Calculated properties

Fm-3m HfC(100) on Fm-3m NaBr(100)
functional: r²SCAN+rVV10
closest atomic contact across the interface: 2.87 Å
interface dipole barrier: 0.539 eV

trigonal La2O3 (0001)/tetragonal SrMoO4 (112) interface
functional: r²SCAN+rVV10 with HSE06 band edges
hole barrier from the film into the substrate: 1.53 eV
electron barrier from the substrate into the film: 1.62 eV

MgBe2Te3 (space group Cmc21)
functional: r2SCAN meta-GGA
B_0: 51 GPa

rhombohedral NaTmS2 (0001)/cubic CaS (100) interface, coincidence cell 2
functional: r²SCAN+rVV10 with HSE06 band edges
remark: 4f levels left out
hole barrier from the film into the substrate: 0.897 eV
electron barrier from the substrate into the film: 0.669 eV

PbO/MgAl2Se4 bilayer
functional: r²SCAN+rVV10 with HSE06 band edges
remark: this method failed a lab check: barrier for holes
hole barrier from the bottom layer into the top layer: -0.0342 eV

Pm-3m LaCd(100) on Pm-3m BaZrO3(100)
functional: r²SCAN+rVV10
closest atomic contact across the interface: 2.64 Å
interface dipole barrier: 0.957 eV

tetragonal TaO2 (100) grown on cubic ZnAl2O4 (111)
functional: r²SCAN+rVV10
closest atomic contact across the interface: 1.80 Å
interface dipole barrier: -0.129 eV

InRu on amorphous HfO2
functional: r²SCAN with HSE06 band edges
remark: a learned potential made the glass; doubtful
p-type Schottky barrier: 3.92 eV

P-6m2 MoP(10-10) on P42/mnm RuO2(110)
functional: r²SCAN+rVV10
interfacial work of separation: 2.76 J m⁻²
closest atomic contact across the interface: 1.60 Å
contact potential difference: -0.0528 eV

F-43m ScPtSb(110) on Fd-3m Si(110), fit 2
functional: r²SCAN+rVV10
interfacial work of separation: 2.12 J m⁻²
closest atomic contact across the interface: 2.41 Å
interface dipole barrier: -0.923 eV

fcc Pd (110) grown on cubic InSb (110)
functional: r²SCAN+rVV10
closest atomic contact across the interface: 2.57 Å
interface dipole barrier: 0.704 eV

monoclinic LuNbO4 (010)/β-PbF2 (111) interface
functional: r²SCAN+rVV10 with HSE06 band edges
hole barrier from the film into the substrate: 0.350 eV
electron barrier from the substrate into the film: 0.125 eV